Calculations on the (111) surface of VNi [I41/amd] with r²SCAN yield a work function of 4.16 eV. Calculations on the (0001) surface of Y3Pd2 [R-3] with r²SCAN yield a work function of 3.16 eV. Calculations on trigonal Ti3MoAl2(10-12) [P-3m1] with r²SCAN yield a work function of 4.57 eV. Calculations on tetragonal Nb3Ge2(221) [P4/mbm] with GGA-PBEsol yield a work function of 4.32 eV. Calculations on the (102) surface of RbCu4Se3 [P4/mmm] with r²SCAN yield a work function of 4.43 eV. With r²SCAN, we obtain for hexagonal Fe6Ge2B(10-10) [P-62m] a work function of 4.63 eV. Calculations on rhombohedral Mg4NiRh3(11-26) [R-3m] (no spin) with r²SCAN yield a work function of 3.90 eV. With r²SCAN, we obtain for orthorhombic Mg3Au2Zn(151) [Cmmm] a work function of 3.89 eV. With r²SCAN, we obtain for monoclinic Ni5B2(111) [C2/c] (no spin) a work function of 4.56 eV. With r²SCAN, we obtain for rhombohedral Ga2Hf5N3(01-15) [R-3m] a work function of 3.62 eV. With r²SCAN, we obtain for the (210) surface of HfZr5Si4 [P4/m] a work function of 3.75 eV. Calculations on orthorhombic Y2CoSn6(041) [Cmmm] (no spin) with r²SCAN yield a work function of 3.95 eV. Calculations on α-MoB(110) with r²SCAN yield a work function of 4.73 eV. With r2SCAN+rVV10, we obtain for the (102) surface of TiSeBr [P21/m] a work function of 5.00 eV. Calculations on the (001) surface of La5As4Se [Immm] with r2SCAN+rVV10 yield a work function of 2.53 eV. Calculations on orthorhombic ZrGeSi(151) [Cmcm] with r²SCAN yield a work function of 4.22 eV.